DFT results

We ran LAK ΔSCF on r²SCAN geometries on a metal with a share of the trapped electrons at interstitial H (charge -1; with two electrons trapped on metals) in amorphous Ga-Zn oxide (Ga:Zn = 1:2) (remark: not checked against measurements; a learned potential made the glass; without the cell's charged background, about 0.2 eV higher per unit of positive charge; some sites may ionize in a larger cell; some sites aren't minima in HSE06; most sites include a lasting rearrangement of the glass; most sites are probably less stable than at charge +1) and found that its avg. ΔBE(Ga 2p) (18 Ga sites, vs. mean Ga BE of the defect-free film) is -0.70 eV, its minimum Ga 2p core-level binding-energy shift over 18 Ga sites (relative to the Ga mean in the defect-free film) is -1.29 eV and its highest Ga 2p core-level shift among 18 Ga sites, relative to the mean Ga 2p binding energy of the defect-free film is 0.09 eV.

We ran harmonic transition-state theory on RPBE//rev-vdW-DF2 on the reaction Sc(Me-amd)Cp2* → Sc(CH3NC(CH3)NCH2)Cp2* + H* on Al/Sc-terminated Al3Sc(111) precovered with 3.4 C2H5 per nm² (2.03 nm² cell, Me-amd: N,N'-dimethylacetamidinate) (remark: may be too fast, as any rise to the separated fragments isn't counted; the reactant is unbound in this method, so this means little) and found that its log10 of the forward rate constant in s⁻¹ at 200 °C is -3.9, its log10 of the forward rate constant in s⁻¹ at 300 °C is -1.1 and its log10 of the forward rate constant in s⁻¹ at 400 °C is 1.0.

We ran TASK on r²SCAN+rVV10 geometries on a short-circuited W(110)/wurtzite Al₀.₆₇Sc₀.₃₃N(0001)/W(110) capacitor (8 cation planes thick, ordered alloy with zigzag chains of the rarer cation, bcc W strained to fit the film, abrupt single-domain model, with 2/3 N added for each outermost cation at its top interface, at the bottom electrode) (remark: the same calculation in r2SCAN+rVV10 missed its lab check; an electrode reconstructed; includes any change in the interface's bonding) and found that its Φ_n(P away from electrode) − Φ_n(P toward electrode) is -0.56 eV.

We ran DFT-PBEsol on the band of the Si-O stretch of OH bonded to Hf and Si (one mode per cell) at the reacting site after the step Si-O-H* + HfCl4 → Si-O-HfCl3* + HCl (earlier: SiCl4 binds at O-H and loses Cl as HCl, then H2O replaces the grafted group's Cl with OH, releasing HCl (three times)) on α-cristobalite SiO₂(101) surface with 4.9 single silanol groups per nm² (A_cell = 1.6 nm²) (remark: not checked against measurements; the product may have lower forms) and found that its IR intensity per cell from the dynamic dipole normal to the surface is 62 km/mol.

We ran DFT-PBEsol on antipolar orthorhombic (Pbca) ZrO2 with Al on 12.5% of the cation sites and compensating vacancies on 3.12% of the O sites, with the dopants filling adjacent cation planes in turn, normal to the polar phase's a axis (Zr₂₈Al₄O₆₂ supercell, zero stress) (remark: not checked against measurements) and found that its pseudocubic lattice parameter, shortest axis is 5.010 Å, its intermediate pseudocubic lattice parameter is 5.053 Å and its largest of the three pseudocubic cell lengths is 5.175 Å.

We ran DFT-r2SCAN on an extra Mn atom in amorphous HfO2 (charge +2, mean over cells) (remark: a learned potential made the glass) and found that its QTAIM charge of Mn at the transition state of migration is 1.43 e, its saddle-point net spin moment for migration is 5 μB, its NN distance of Mn (migration transition state, TS) is 1.93 Å and its deformation energy of the glass at the diffusion transition state is 3.51 eV.

We ran HSE06//r²SCAN+rVV10 on the removal of one surface atom as SiCl3(g) on 14.9 Cl/nm² adsorbed on the initially bare 4H-SiC (11-20) surface (A = 1.07 nm² per surface cell) (remark: not checked against measurements; a rebuilt layer, which a real surface needn't reach; an upper bound) and found that its E_removal (easiest site found, any ligands from the surface) is 4.68 eV.

When a C atom (bonded to 3 H and C; C-C 1.51 Å) of intact adsorbed GaEt3 on clean β-Si₃N₄(0001) surface (0.67 nm⁻² coverage) is calculated with r²SCAN ΔSCF on r²SCAN+rVV10 geometries (remark: its lab check passed, but had no case like this; the surface is metastable, as it has a lower form; partly dissociated, with a bond stretched by over 18%; at best metastable, as a reacted form is lower), the C 1s binding energy (referenced to the vacuum level of the adsorbate-free surface, calibrated to one measured line) is 291.23 eV.